{"formula": "AgAuCl4", "sg": "C2/c", "case": "(112) surface, ending in Cl over Cl, from the bulk band edges", "xc": "hybrid DFT (HSE06)", "E_vac − E_CBM [eV]": 6.0}
{"formula": "monoclinic ordered AgGaTe1.5Se0.5", "sg": "C2", "case": "(11-1) surface plane, AgTe-terminated, with GaTe beneath, from the bulk band edges", "xc": "hybrid DFT (HSE06)", "E_vac − E_CBM [eV]": 4.2}
{"formula": "tetragonal Cs2CuF6", "sg": "I4/mmm", "case": "(101) surface plane, Cs-terminated, with 3 F beneath, from the bulk band edges", "xc": "hybrid DFT (HSE06)", "E_vac − E_CBM [eV]": 6.7}
{"formula": "cubic UFe4P12", "sg": "Im-3", "case": "(110) surface plane, terminated by a half-occupied layer of Fe2P2, with 2 P beneath, from the bulk band edges", "xc": "DFT (r2SCAN)", "E_vac − E_CBM [eV]": 4.6}
{"formula": "triclinic PrMoO4Br", "sg": "P-1", "case": "(010) surface plane, O-terminated, with Br beneath, from the bulk band edges", "xc": "DFT (r2SCAN)", "remark": "4f levels left out", "E_vac − E_CBM [eV]": 4.9}
{"formula": "monoclinic GdBiO4", "sg": "P2_1/c", "case": "(10-1) surface plane, terminated by a half-occupied layer of O, with 2 O, a half-occupied layer of O and Bi beneath, from the bulk band edges", "xc": "hybrid DFT (HSE06)", "E_vac − E_CBM [eV]": 5.7}
{"formula": "rhombohedral AgCSO3F3", "sg": "R-3", "case": "(10-11) surface plane, F-terminated, with O (out of AgO), F, C (out of CF), S, O, F (out of CF), O, Ag (out of AgO) and F beneath, from the bulk band edges", "xc": "hybrid DFT (HSE06)", "E_vac − E_CBM [eV]": 4.6}
{"formula": "tetragonal Mg2AuGaSe4", "sg": "I-42m", "case": "(001) surface plane, terminated by a half-occupied layer of Mg, with 2 Se beneath, from the bulk band edges", "xc": "r²SCAN+rVV10", "E_vac − E_CBM [eV]": 5.2}
{"formula": "monoclinic Rb8Fe2O7", "sg": "P2_1/c", "case": "(110) surface plane, Rb-terminated, with Rb beneath, from the bulk band edges", "xc": "r²SCAN+U", "E_vac − E_CBM [eV]": 0.1}
{"formula": "orthorhombic CoSn2O5", "sg": "Cmcm", "case": "(001) surface plane, O-terminated, with SnO beneath, from the bulk band edges", "xc": "r²SCAN+U", "E_vac − E_CBM [eV]": 4.9}
{"formula": "monoclinic Ba2Si3O8", "sg": "P2_1/c", "case": "(001) surface plane, O-terminated, with Ba, 2 O, BaSi, O, 2 O, Si, 2 O, Si, Si, 2 O, Si, 2 O, O, BaSi and O beneath, from the bulk band edges", "xc": "hybrid DFT (HSE06)", "E_vac − E_CBM [eV]": 0.1}
{"formula": "monoclinic SrTi4O8", "sg": "C2/m", "case": "(001) surface plane, terminated by a half-occupied layer of Sr, with 4 O beneath, from the bulk band edges", "xc": "r²SCAN+U", "remark": "The ionisation energy lies outside the usual range, so it may be wrong", "E_vac − E_CBM [eV]": 0.7}
{"formula": "Bi3SbTe6", "sg": "P21/m", "case": "(10-1) surface, ending in Te over Bi, from the bulk band edges", "xc": "r²SCAN+rVV10", "E_vac − E_CBM [eV]": 4.5}
{"formula": "monoclinic LuYO2(O2)", "sg": "Cm", "case": "(100) surface plane, O-terminated, with O and Y beneath, from the bulk band edges", "xc": "DFT (r2SCAN)", "E_vac − E_CBM [eV]": 2.0}
{"formula": "trigonal Ba3MnSn2O9", "sg": "P-3m1", "case": "(0001) surface plane, Sn-terminated, with BaO3 beneath, from the bulk band edges", "xc": "hybrid DFT (HSE06)", "E_vac − E_CBM [eV]": 4.3}
{"formula": "tetragonal Ir4Ge5", "sg": "P-4c2", "case": "(100) surface plane, Ge-terminated, with Ge and Ge beneath, from the bulk band edges", "xc": "DFT (r2SCAN)", "E_vac − E_CBM [eV]": 4.4}
{"formula": "Gd3BiO7", "sg": "P-1", "case": "(010) surface, ending in O over O and 2 O, from the bulk band edges", "xc": "hybrid DFT (HSE06)", "E_vac − E_CBM [eV]": 3.9}
{"formula": "wittichenite BiCu3S3", "case": "(001) surface plane, Cu-terminated, with S beneath, from the bulk band edges", "xc": "DFT (r2SCAN)", "E_vac − E_CBM [eV]": 4.2}
{"formula": "wurtzite CdS", "sg": "P63mc", "case": "(10-10) surface, ending in CdS over CdS, from the bulk band edges", "experimental value": "CdS (P63mc): electron affinity = 4.5 eV", "xc": "r²SCAN+rVV10", "E_vac − E_CBM [eV]": 4.7}
{"formula": "triclinic Cu3Fe4V6O24", "sg": "P1", "case": "(01-1) surface plane, O-terminated, with a half-occupied layer of Cu2O2 and VO2 beneath, from the bulk band edges", "xc": "r²SCAN+U", "E_vac − E_CBM [eV]": 5.7}
{"formula": "monoclinic Na2Cu2ZrS4", "sg": "C2/m", "case": "(010) surface plane, Na2Cu2ZrS4-terminated, with Na2Cu2ZrS4 beneath, from the bulk band edges", "xc": "hybrid DFT (HSE06)", "E_vac − E_CBM [eV]": 3.5}
{"formula": "triclinic C18H20Cu2I2N2O4S2", "sg": "P-1", "case": "(10-1) surface plane, terminated by OH (out of O2H), with O (out of O2H) and H beneath, from the bulk band edges", "xc": "hybrid DFT (HSE06)", "E_vac − E_CBM [eV]": 4.4}
{"formula": "monoclinic C14H10AgN5O3S2", "sg": "P2/c", "case": "(001) surface plane, H-terminated, with N beneath, from the bulk band edges", "xc": "hybrid DFT (HSE06)", "E_vac − E_CBM [eV]": 3.3}
{"formula": "cubic Cs2HfI6", "sg": "Fm-3m", "case": "(331) surface plane, terminated by 2 I (out of CsI3), with CsI (out of CsI3) and Hf beneath, from the bulk band edges", "xc": "hybrid DFT (HSE06)", "E_vac − E_CBM [eV]": 3.4}
{"formula": "MgIn2N2", "sg": "R-3m", "case": "(0001) surface, ending in In over N, from the bulk band edges", "xc": "hybrid DFT (HSE06)", "E_vac − E_CBM [eV]": 4.4}
{"formula": "orthorhombic Sr5Ge2P6", "sg": "Pbam", "case": "(010) surface plane, Sr-terminated, with P beneath, from the bulk band edges", "xc": "hybrid DFT (HSE06)", "E_vac − E_CBM [eV]": 1.5}
{"formula": "Rh2O3(II)-type In2O3", "case": "(100) surface plane, O-terminated, with In beneath, from the bulk band edges", "experimental value": "In2O3 (Ia-3): electron affinity = 4.45 eV", "xc": "DFT (r2SCAN)", "E_vac − E_CBM [eV]": 4.8}
{"formula": "NaAlSi2O6 jadeite", "case": "(110) surface plane, O-terminated, with AlO beneath, from the bulk band edges", "xc": "hybrid DFT (HSE06)", "E_vac − E_CBM [eV]": 1.3}
{"formula": "tetragonal BeZnSn2As4", "sg": "I-42m", "case": "(101) surface plane, terminated by a half-occupied layer of Sn, with As beneath, from the bulk band edges", "xc": "hybrid DFT (HSE06)", "E_vac − E_CBM [eV]": 4.3}
{"formula": "ZnInF3", "sg": "Cmcm", "case": "(041) surface, ending in F over In, Zn, F and F, from the bulk band edges", "xc": "hybrid DFT (HSE06)", "E_vac − E_CBM [eV]": 4.7}
{"formula": "tetragonal Ruddlesden-Popper Sr3Hf2O7", "sg": "I4/mmm", "case": "(101) surface plane, terminated by a half-occupied layer of Sr, with O, Sr and O beneath, from the bulk band edges", "xc": "hybrid DFT (HSE06)", "E_vac − E_CBM [eV]": -0.3}
{"formula": "tetragonal CdBeTe2", "sg": "I-42d", "case": "(102) surface plane, Te-terminated, with Cd2Be2Te2 beneath, from the bulk band edges", "xc": "hybrid DFT (HSE06)", "E_vac − E_CBM [eV]": 3.0}